Simulation summary

compound  symmetry  case  theory  remark  result
AgS2  Pa-3  neutral S vacancy, 24-atom cell  DFT-r2SCAN  -  mean outward NN displacement Δr around the defect 0.007 angstrom; maximum atomic displacement in the host lattice 0.158 angstrom
tetragonal CoNi$_{3}$Ag$_{2}$Al$_{6}$  I4mm, no. 107  -  DFT-PBEsol  -  mean atomic volume 13.0 Å³/atom
tetragonal Rh$_{5}$Ge$_{7}$  I4mm, no. 107  As-for-Ge substitution ($\mathrm{As_{Ge}}$) (site 1 of 3), 1 in 21  r²SCAN+SOC  -  density of states N(E) averaged over approximately E$_{F}$ ± 0.4 eV 0.363 states/eV per atom
monoclinic ordered Bi$_{2}$S$_{0.5}$TeSe$_{1.5}$  Cm, no. 8  -  GLLB-SC  -  hole effective mass m$_{h}$* harmonically averaged over directions 0.340 m0
trigonal ordered Ga$_{0.5}$Al$_{2.5}$N$_{2}$P  P3m1, no. 156  neutral Al vacancy defect ($\mathrm{Vac_{Al}}$) (site 1 of 5), 36-atom cell  DFT-r2SCAN  doubtful: the moment doesn't fit the electron count, so bands are partly filled on this k-mesh  total magnetic moment per cell 1.24 Bohr magnetons; highest spin moment of any atom 0.268 Bohr magnetons
Ca3Cu8Ga3  P-1  -  DFT-PBEsol  -  density of states N(E) averaged over approximately E$_{F}$ ± 0.4 eV 0.420 states/eV per atom
monoclinic In$_{4}$Ga$_{3}$N$_{7}$  Cm, no. 8  Ti-for-In substitution ($\mathrm{Ti_{In}}$) (site 3 of 4), 1 in 12  DFT-r2SCAN  -  calculated largest E$_{g}$ near the Fermi energy 0.514 eV; calculated electronic gap between occupied and empty levels 0.000 eV
BaSrSi  F-43m  (110) surface, 5.5 Å film  MACE-MPA-0+D3(BJ) (machine-learned potential)  -  specific surface energy 0.55 J/m^2
rhombohedral Sc$_{4}$C$_{2}$Bi  R$\bar{3}$m, no. 166  Pb-for-Bi substitution ($\mathrm{Pb_{Bi}}$), 1 in 4  DFT-HSE06  -  substitutional energy 0.07 eV
trigonal HgSnSe  P3m1, no. 156  (11$\bar{2}$0) surface, 10.3 Å film  DFT-r2SCAN  -  specific surface energy 0.18 J/m^2
tetragonal Ti$_{5}$Zn$_{2}$Al  I4/mmm, no. 139  -  DFT-PBEsol  -  mean atomic volume 15.5 Å³/atom
rhombohedral CoNiCu$_{3}$  R3m, no. 160  (11$\bar{2}$0) surface, 3.7 Å film  r²SCAN+rVV10  doubtful: it includes the strain energy of another functional's geometry  specific surface energy 2.39 J/m^2